* InGaZnO₄ in P2/m, defect pair of a nitrogen-on-oxygen substitution and a silicon-on-gallium substitution, Ga and Zn ordered in rows, charge +1, spin 1/2, on the O site with 2 Ga and 2 Zn at a mean 2.03 Å, about C1 symmetry, nucleus: In with 6 O at 2.13 to 2.28 Å, 3.26 Å from the atom with the most spin: PBEsol on HSE06 geometries net spin within the atom's Voronoi cell -0.001 electrons